Calculated properties

Pb<sub>4</sub>HfMo<sub>3</sub>O<sub>15</sub> [P2<sub>1</sub>, monoclinic] | r2SCAN+U | bulk modulus 40 GPa
Ca2NiCuH6 [Fm-3m] | r²SCAN | bulk modulus 90 GPa
bismuth iron chromium oxide [R3, rhombohedral] | r2SCAN+U | bulk modulus 125 GPa
YRuBe<sub>2</sub>B<sub>2</sub> [Pbam, orthorhombic] | r²SCAN | bulk modulus 170 GPa
TiAlCs2O3N [R3] | r²SCAN | bulk modulus 64 GPa
LiLaTi<sub>2</sub>Te<sub>6</sub> [Cmc2<sub>1</sub>, orthorhombic] | r²SCAN | bulk modulus 35 GPa
Cs<sub>4</sub>SnO<sub>4</sub> [C2/c, monoclinic] | r²SCAN | bulk modulus 31 GPa
YRh<sub>4</sub>Cd [F-43m, cubic] | r²SCAN | bulk modulus 173 GPa
Lu<sub>2</sub>Ta<sub>3</sub>N<sub>4</sub> [P6<sub>3</sub>/mmc, hexagonal] | r²SCAN | bulk modulus 266 GPa
YbPt<sub>2</sub>AuB [P4mm, tetragonal] | r²SCAN | bulk modulus 163 GPa
Ca4FeAl5Si6O24(OH)2 [Pm] | r2SCAN+U | bulk modulus 127 GPa
MgSnO<sub>2</sub>F<sub>2</sub> [Pmma, orthorhombic] | r²SCAN | bulk modulus 145 GPa